First-principles data

We ran r2SCAN meta-GGA on CuSc6S4 in #63 and found that its states at the Fermi level per eV per atom of its element (Cu 3d) is 0.13, its states at the Fermi level per eV per atom of its element (Sc 3d) is 0.78 and its states at the Fermi level per eV per atom of its element (S 3p) is 0.057. We ran r2SCAN+rVV10 on AgBiGeTe3 in Imm2 and found that its states at the Fermi level per eV per atom of its element (Ag 4d) is 0.010, its states at the Fermi level per eV per atom of its element (Bi 6s) is 0.003, its states at the Fermi level per eV per atom of its element (Bi 6p) is 0.076, its states at the Fermi level per eV per atom of its element (Ge 4s) is 0.009, its states at the Fermi level per eV per atom of its element (Ge 4p) is 0.009 and its states at the Fermi level per eV per atom of its element (Te 5s) is 0.004. We ran r2SCAN meta-GGA on LaNiRhSnP in P4/nmm and found that its states at the Fermi level per eV per atom of its element (La 5d) is 0.66, its states at the Fermi level per eV per atom of its element (La 4f) is 0.11, its states at the Fermi level per eV per atom of its element (Ni 3d) is 0.62, its states at the Fermi level per eV per atom of its element (Rh 4d) is 0.58, its states at the Fermi level per eV per atom of its element (Sn 5s) is 0.079 and its states at the Fermi level per eV per atom of its element (Sn 5p) is 0.30. We ran r2SCAN meta-GGA on NbCoRhIn in #216 and found that its states at the Fermi level per eV per atom of its element (Nb 4d) is 0.29, its states at the Fermi level per eV per atom of its element (Co 3d) is 0.099, its states at the Fermi level per eV per atom of its element (Rh 4d) is 0.090, its states at the Fermi level per eV per atom of its element (In 5s) is 0.001 and its states at the Fermi level per eV per atom of its element (In 5p) is 0.045.